DFT results

| crystal | space group | theory | result |
|---|---|---|---|
| monoclinic ScEuGe$_2$O$_7$ | #5 | r²SCAN | electric field gradient V$_{zz}$ at Sc -3.31 ×10²¹ V/m²; η$_Q$(Sc) 0.45; modulus of the scandium nuclear quadrupole coupling e²Qq/h 17.6 MHz; highest-frequency Sc NQR line 3.70 MHz; electric field gradient V$_{zz}$ at Ge 6.44 ×10²¹ V/m²; η$_Q$(Ge) 0.36 |
| hexagonal Y$_3$Mg$_3$PdGe$_2$ (yttrium magnesium palladium germanide) | #189 | r²SCAN | electric field gradient V$_{zz}$ at Pd 6.40 ×10²¹ V/m²; η$_Q$(Pd) 0.00; modulus of the palladium nuclear quadrupole coupling e²Qq/h 102 MHz; highest-frequency Pd NQR line 30.6 MHz; electric field gradient V$_{zz}$ at Ge -4.76 ×10²¹ V/m²; η$_Q$(Ge) 0.00 |
| LiGaSnSe4 | I-4 | r2SCAN+rVV10 | electric field gradient V$_{zz}$ at Li 0.036 ×10²¹ V/m²; η$_Q$(Li) 0.00; modulus of the lithium nuclear quadrupole coupling e²Qq/h 0.035 MHz; highest-frequency Li NQR line 0.018 MHz; electric field gradient V$_{zz}$ at Ga 1.63 ×10²¹ V/m²; η$_Q$(Ga) 0.00 |
| MnAs4S7 | C2/m | r2SCAN+rVV10 | electric field gradient V$_{zz}$ at Mn -1.87 ×10²¹ V/m²; η$_Q$(Mn) 0.29; modulus of the manganese nuclear quadrupole coupling e²Qq/h 15.0 MHz; highest-frequency Mn NQR line 4.41 MHz |